First-principles data

Au$_2$AgZn (P4/mmm) | DFT (r2SCAN) (remark: doubtful) | lattice constant a 2.987 Å | lattice constant c 7.394 Å
ordered Mg$_{0.25}$Cd$_{0.25}$Zn$_{0.5}$S (I$\bar{4}$2m), +1.5% uniaxial strain along [110] | DFT-LDA | calculated band gap 1.81 eV
NiCoO2 (R-3m) | HISS | calculated band gap 0.00 eV
Ca2MgPAs (Cmc21) | DD-PBE0 | calculated band gap 2.06 eV
ordered MgS$_{0.5}$Se$_{0.5}$ (R$\bar{3}$m), at 10 GPa | DFT (r2SCAN) | lattice constant a 3.634 Å | lattice constant c 17.80 Å | density 3.905 g/cm³ | mean distance to the nearest neighbour 2.553 Å | shortest distance from Se to its first shell of neighbours 2.605 Å | longest distance from Se to its first shell of neighbours 2.605 Å
MnRhCoSi (F$\bar{4}$3m) | MACE-MPA-0 (machine-learned potential) | longitudinal speed of sound in a polycrystal 6.034 km/s | transverse speed of sound in a polycrystal 2.903 km/s | elastic Debye temperature 419.9 K
Ni$_2$PtPd (P4/mmm) | DFT (r2SCAN) | lowest optical phonon at the zone centre (negative if imaginary) 124.1 cm⁻¹
MoB$_2$ (Pmmn) | DFT (PBEsol) (remark: without LO-TO splitting) | highest zone-center phonon frequency 770 cm⁻¹
ZrSe$_2$Br$_2$ (C2/m), -3.6% biaxial strain in the (001) plane, other dimensions held | DD-RSH-CAM+SOC | calculated band gap 2.37 eV
W$_3$Ir (Pm$\bar{3}$n) | hybrid DFT (HSE06) | formation energy 0.01 eV per atom
Rh$_5$Cd (P4/mmm), +1.2% uniaxial strain along [110] | TASK | density of states within about 0.2 eV of the Fermi level 1.248 states/eV per atom
Ag$_3$NbS$_3$Se (R3m) | DFT-LDA (remark: doubtful) | mean electron effective mass 0.61 electron masses
TiIr (Cmmm), +1.5% biaxial strain in the (001) plane | GAM | calculated band gap 0.00 eV [lab value: unstrained TiIr (phase not stated): band gap 0 eV (a metal, no gap)]
SnGeSeTe (Pmn21) | optB86b-vdW | hole mass (harmonic mean over directions) 0.260 m_e
PdIn (P6$_3$/mmc), on the lattice of AuIn | DFT (r2SCAN) | lowest optical phonon at the zone centre (negative if imaginary) 91.14 cm⁻¹
InAl5P6 (P3m1) | PET-OMat-S (machine-learned potential) | lowest optical phonon at the zone centre (negative if imaginary) 47.89 cm⁻¹ | mean lattice thermal conductivity at 300 K 33.41 W/(m K) | lattice thermal conductivity across the c axis at 300 K 43.36 W/(m K) | lattice thermal conductivity along the c axis at 300 K 13.52 W/(m K) | mean lattice thermal conductivity at 300 K with a single isotope of each element 33.45 W/(m K)